Calculated properties

Crystal, Case, Functional, Remark, Result
"Si0.5Ge0.5(100)-(2×1), with one H on each dimer atom", "recoil ejection of Si from the surface, kick along the outward normal to the Si atom, which has 3 Si-Ge and 1 Si-Si bonds to the surface and lies 2.69 Å below the highest atom, 1.22 nm² cell at 0 K", RPBE on r2SCAN geometries, not checked against measurements, "unrelaxed binding energy of Si (cost of removal as a neutral atom, all atoms fixed) 7.60 eV"
siloxane-reconstructed bare α-quartz SiO2(0001) after addition of HCl at 0.7 nm⁻², "recoil ejection of Cl from the surface, outward normal impulse on an outermost chlorine atom bound to 1 surface silicon atom, 1.44 nm² simulation cell at 0 K", RPBE on r2SCAN geometries, not checked against measurements, "unrelaxed binding energy of Cl (cost of removal as a neutral atom, all atoms fixed) 4.74 eV"
"initially clean TiN(100) in which N is replaced by 2 O, 1.4 per square nanometre", "recoil ejection of TiO from the surface, TiO kicked as a unit along the outward surface normal, shared ligands included, bound by 4 Ti-N and 4 O-Ti bonds, Ti 2.24 Å below the topmost atom, 0.71 nm² supercell, T = 0 K", PBEsol on r2SCAN geometries, not checked against measurements, energy required to fully detach neutral TiO without re-optimisation of either fragment 13.86 eV
"reconstructed a-InGaZnO4 surface with OH, further modified with 0.9 HF per nm²", "recoil ejection of GaF from the surface, T = 0 K, supercell area 1.16 nm², outward normal recoil of the whole GaF species, with its Ga atom 1.70 Å deeper than the topmost atom and 4 Ga–O bonds to the surface", HSE06 on r2SCAN geometries, not checked against measurements; a learned potential made the glass, energy required to fully detach neutral GaF without re-optimisation of either fragment 8.71 eV
"rearranged form of fluorinated β-Ga2O3(010), with terminal F and bridging F", "recoil ejection of GaF from the surface, GaF with its bridging ligands kicked collectively along the outward normal, 2 Ga–O + 3 Ga–F + 1 F–Ga bonds to the surface, Ga depth 1.57 Å below the top atom, cell area 1.37 nm², 0 K", DFT-r2SCAN, not checked against measurements, energy required to fully detach neutral GaF without re-optimisation of either fragment 10.71 eV
initially clean Mo(100) surface with S at a coverage of 2.5 × 10¹⁴ cm⁻², "recoil ejection of Mo from the surface, outward normal kick, Mo site with 9 Mo-Mo and 1 Mo-S bonds to the surface, 0.98 Å down from the uppermost atom, 0.79 nm² surface cell at 0 K", r2SCAN+rVV10 on r2SCAN geometries, the same calculation in r2SCAN missed its lab check on differences between elements' cohesive energies, "unrelaxed binding energy of Mo (cost of removal as a neutral atom, all atoms fixed) 6.97 eV"
"monoclinic ZrO2 (-111) slab, initially bare and then modified by exchanging O for 2 Cl (3.0 per nm²)", "recoil ejection of ZrCl from the surface, ZrCl with its bridging ligands kicked collectively along the outward normal, 4 Zr–O + 1 Zr–Cl + 1 Cl–Zr bonds to the surface, Zr depth 2.35 Å below the top atom, cell area 1.33 nm², 0 K", DFT-r2SCAN, not checked against measurements, energy required to fully detach neutral ZrCl without re-optimisation of either fragment 18.77 eV
initially clean Cu(111) surface with F at a coverage of 6.1 × 10¹⁴ cm⁻², "recoil ejection of CuF from the surface, kick along the outward normal to the group CuF as a whole with ligands that it shared with its neighbours, which has 9 Cu-Cu and 2 F-Cu bonds to the surface and whose Cu lies 1.44 Å below the highest atom, 0.66 nm² cell at 0 K", DFT-r2SCAN, this method missed its lab check on differences between elements' cohesive energies, energy required to fully detach neutral CuF without re-optimisation of either fragment 4.98 eV
"monolayer of MoS2, then modified (S replaced by 2 O: 5.7 per nm²)", "recoil ejection of SO2 from the surface, T = 0 K, supercell area 1.40 nm², outward normal recoil of the whole SO2 species, with its S atom 0.71 Å deeper than the topmost atom and 2 S–O bonds to the surface", RPBE on r2SCAN geometries, not checked against measurements, energy required to fully detach neutral SO2 without re-optimisation of either fragment 2.72 eV
clean InP(110), "recoil ejection of In from the surface, In sitting 0.64 Å below the top atom, 3-fold coordinated to substrate P, kicked straight out along the normal, lateral cell area 1.47 nm², 0 K", PBEsol on r2SCAN geometries, not checked against measurements, "unrelaxed binding energy of In (cost of removal as a neutral atom, all atoms fixed) 6.35 eV"
"rearranged form of bare monoclinic HfO2(001), then modified (O replaced by 2 Cl: 2.8 per nm²)", "recoil ejection of Hf from the surface, kick along the outward normal to the Hf atom, which has 4 Hf-O and 2 Hf-Cl bonds to the surface and lies 3.39 Å below the highest atom, 1.06 nm² cell at 0 K", PBEsol on r2SCAN geometries, not checked against measurements, "unrelaxed binding energy of Hf (cost of removal as a neutral atom, all atoms fixed) 23.73 eV"
initially clean W(110) surface with Cl at a coverage of 10.6 × 10¹⁴ cm⁻², "recoil ejection of WCl from the surface, entire WCl fragment knocked perpendicularly away from the surface, initially held by 10 W–W bonds with its W atom 2.38 Å lower than the highest atom, lateral cell area 0.85 nm², 0 K", DFT-r2SCAN, this method missed its lab check on differences between elements' cohesive energies, energy required to fully detach neutral WCl without re-optimisation of either fragment 8.42 eV
initially clean Ge(100)-p(2×2) (asymmetric dimers) with 6.3 O/nm² added, "recoil ejection of GeO from the surface, kick along the outward normal to the group GeO as a whole with ligands that it shared with its neighbours, which has 1 Ge-O and 1 O-Ge bonds to the surface and whose Ge is outermost, 1.28 nm² cell at 0 K", PBEsol on r2SCAN geometries, the same calculation in r2SCAN missed its lab check on differences between elements' cohesive energies, energy required to fully detach neutral GeO without re-optimisation of either fragment 5.32 eV
GaN(0001) with three of every four top Ga atoms bonded to OH and the fourth to H2O, "recoil ejection of H2O from the surface, whole H2O group kicked along the outward surface normal, 1 O–Ga bond to the surface, group's O atom 0.52 Å below the topmost atom, 1.05 nm² cell, 0 K", r2SCAN+rVV10 on r2SCAN geometries, not checked against measurements, energy required to fully detach neutral H2O without re-optimisation of either fragment 2.83 eV
β-Si3N4(0001) carrying 6.0 nm⁻² F and 6.0 nm⁻² NH, "recoil ejection of SiF from the surface, kick 50° from the outward normal at a random open azimuth to the group SiF as a whole, which has 3 Si-N bonds to the surface and whose Si lies 1.28 Å below the highest atom, 1.50 nm² cell at 0 K", HSE06 on r2SCAN geometries, not checked against measurements, energy required to fully detach neutral SiF without re-optimisation of either fragment 13.37 eV
bare anatase TiO2(101), "recoil ejection of O from the surface, topmost O, bonded to 2 Ti atoms of the slab, initial velocity along the outward normal, 1.16 nm² supercell, T = 0 K", DFT-r2SCAN, not checked against measurements, "unrelaxed binding energy of O (cost of removal as a neutral atom, all atoms fixed) 8.51 eV"
bare 4H-SiC(11-20), "recoil ejection of Si from the surface, Si sitting 0.23 Å below the top atom, 3-fold coordinated to substrate C, kicked straight out along the normal, lateral cell area 1.07 nm², 0 K", DFT-r2SCAN, not checked against measurements, "unrelaxed binding energy of Si (cost of removal as a neutral atom, all atoms fixed) 10.95 eV"
clean TaC(100), "recoil ejection of Ta from the surface, Ta sitting 0.18 Å below the top atom, 5-fold coordinated to substrate C, kicked straight out along the normal, lateral cell area 0.79 nm², 0 K", RPBE on r2SCAN geometries, not checked against measurements, "unrelaxed binding energy of Ta (cost of removal as a neutral atom, all atoms fixed) 12.04 eV"
bare (100) face of Fe, "recoil ejection of Fe from the surface, surface-normal outward recoil of the topmost Fe (9 Fe-Fe bonds to the surface), lateral cell 0.65 nm², 0 K", r2SCAN+rVV10 on r2SCAN geometries, the same calculation in r2SCAN missed its lab check on differences between elements' cohesive energies, "unrelaxed binding energy of Fe (cost of removal as a neutral atom, all atoms fixed) 5.70 eV"
"bare NiSi(010), in the setting Pnma, whose b is the shortest axis", "recoil ejection of Ni from the surface, outward normal kick, Ni site with 3 Ni-Ni and 4 Ni-Si bonds to the surface, 0.03 Å down from the uppermost atom, 1.13 nm² surface cell at 0 K", r2SCAN+rVV10 on r2SCAN geometries, not checked against measurements, "unrelaxed binding energy of Ni (cost of removal as a neutral atom, all atoms fixed) 6.17 eV"
(10-10) surface of AlN with one OH bonded to each surface Al and one H bonded to each surface N, "recoil ejection of H from the surface, outward normal impulse on an outermost hydrogen atom bound to 1 surface oxygen atom, 0.93 nm² simulation cell at 0 K", r2SCAN+rVV10 on r2SCAN geometries, not checked against measurements, "unrelaxed binding energy of H (cost of removal as a neutral atom, all atoms fixed) 5.54 eV"
reconstructed F-terminated a-Al2O3 surface, "recoil ejection of F from the surface, F sitting 1.58 Å below the top atom, 2-fold coordinated to substrate Al, kicked straight out along the normal, lateral cell area 1.11 nm², 0 K", PBEsol on r2SCAN geometries, not checked against measurements; a learned potential made the glass, "unrelaxed binding energy of F (cost of removal as a neutral atom, all atoms fixed) 7.79 eV"
"initially bare Al(100), then modified (added F: 3.1 per nm²)", "recoil ejection of F from the surface, kick along the outward normal to the F atom, which has 1 F-Al bond to the surface and is outermost, 1.27 nm² cell at 0 K", PBEsol on r2SCAN geometries, the same calculation in r2SCAN missed its lab check on differences between elements' cohesive energies, "unrelaxed binding energy of F (cost of removal as a neutral atom, all atoms fixed) 7.24 eV"
initially clean Si(100)-p(2×2) (asymmetric dimers) with 10.2 Br/nm² added, "recoil ejection of SiBr3 from the surface, surface-normal impulse toward the vacuum on all of SiBr3, linked to the slab by 1 Si–Si bond, its Si located 1.15 Å below the uppermost atom, 1.18 nm² cell at 0 K", r2SCAN+rVV10 on r2SCAN geometries, the same calculation in r2SCAN missed its lab check on differences between elements' cohesive energies, energy required to fully detach neutral SiBr3 without re-optimisation of either fragment 2.74 eV